First-principles data

With MS-PBEl, we obtain for Al4NbTi in No. 6 (remark: doubtful: it includes the strain energy of another functional's geometry) a ΔH_mix relative to TiAl2 (Cmmm) and NbAl2 (Cmmm) of -7.956 meV atom⁻¹.